Simulation summary

Within r²SCAN, the Σ3 [1-10](111) symmetric tilt grain boundary in RuAl of CsCl type, doped with B on an interstitial site (most stable solute configuration, Γ = 1/0.62 atoms/nm²) is found to have a solute-to-nearest-Ru distance for the B solute of 2.00 angstrom, a solute-to-nearest-Al distance for the B solute of 2.21 angstrom, an atoms-in-molecules (AIM) charge of the B solute atom of -0.52 e and a Voronoi polyhedral volume of the B solute atom of 10.0 Å3.

Within r²SCAN, interfacial B in the Ru(0001)/Ti-TiN(111) coincidence interface (Ti-terminated TiN) (most stable site, solute coverage 1 atom per 1.01 nm², 16:13 coincidence cell, 13.9° rotation, TiN strained 0.3% and 0.3%) (remark: an idealized interface, with no sites tried inside the TiN) is found to have a solute-to-nearest-Ru distance for the B solute of 1.94 angstrom, a solute-to-nearest-Ti distance for the B solute of 2.11 angstrom, an atoms-in-molecules (AIM) charge of the B solute atom of -0.65 e, a Hirshfeld magnetic moment of the boron solute of 0.00 Bohr magnetons and a Voronoi polyhedral volume of the B solute atom of 9.1 Å3.

interstitial B at the coincidence interface of Al3Sc(111) with Ru(0001) (most stable site, one solute atom per 0.87 nm², matched at 3:13 surface cells, rotated by 16.1°, Ru strained by 2.7% and 2.7%) was studied in r²SCAN (remark: an idealized interface, with no sites tried inside the Ru), where its solute-to-nearest-Ru distance for the B solute equals 2.01 angstrom, its solute-to-nearest-Al distance for the B solute equals 2.13 angstrom, its solute-to-nearest-Sc distance for the B solute equals 2.34 angstrom, its atoms-in-molecules (AIM) charge of the B solute atom equals -1.10 e and its Voronoi polyhedral volume of the B solute atom equals 9.9 Å3.

boron at the (11-22)[1-100] symmetric tilt grain boundary in hcp ruthenium (most stable solute configuration, Γ = 1/0.95 atoms/nm²) was studied in r²SCAN, where its solute-to-nearest-Ru distance for the B solute equals 2.09 angstrom, its atoms-in-molecules (AIM) charge of the B solute atom equals -0.12 e and its Voronoi polyhedral volume of the B solute atom equals 8.9 Å3.

Within r²SCAN, interstitial B at the metastable form of the coincidence interface of RuAl(110) with O-terminated α-quartz SiO2(0001) (most stable site, solute coverage 1 atom per 1.26 nm², 10:6 coincidence cell, 0° rotation, SiO2 strained 1.1% and -1%) (remark: an idealized interface, with no sites tried inside the SiO2; the partner has distorted; the clean interface may be only metastable; may not be fully relaxed; the host has moments that may be an artifact; the interface was relaxed in a higher electronic state) is found to have a solute-to-nearest-Ru distance for the B solute of 2.00 angstrom, a solute-to-nearest-Al distance for the B solute of 2.25 angstrom, an atoms-in-molecules (AIM) charge of the B solute atom of -0.17 e and a Voronoi polyhedral volume of the B solute atom of 15.4 Å3.